Simulation summary

Within HSE06 on r2SCAN geometries, an O atom (neighbours Zn at 2.05 Å (which has 5 O), In at 2.18 Å (5 O), In at 2.25 Å (6 O), In at 2.31 Å (5 O); 3.13 Å from the defect) at an O vacancy with one H 2.0 Å away (charge 0; as H on metal; the missing O was bonded to 2 In and 2 Zn; the metals nearest to the vacant site are Zn at 1.9 Å, In at 2.0 Å, In at 2.2 Å, Zn at 3.0 Å and Zn at 3.3 Å) in amorphous In-Zn oxide (In:Zn = 1:2) (remark: not checked against measurements; a learned potential made the glass; it may ionize in a larger cell; this form is never the stable one in HSE06) is found to have an isotropic ¹⁷O hyperfine coupling of -41.0 MHz, a principal ¹⁷O hyperfine value (smallest in size) of -32.7 MHz, a principal ¹⁷O hyperfine value (middle in size) of -33.0 MHz and a principal ¹⁷O hyperfine value (largest in size) of -57.3 MHz.
Within rev-vdW-DF2//r2SCAN+rVV10, the reaction HF(g) → F(surface) + 1/2 H2(g) on F/Ir(100) with 6.8 F atoms nm⁻² adsorbed on the originally clean surface (in-plane supercell area: 1.18 nm2) (remark: r2SCAN+rVV10 missed its lab check) is found to have a mean reaction energy (from zero up to this coverage) of 0.02 eV.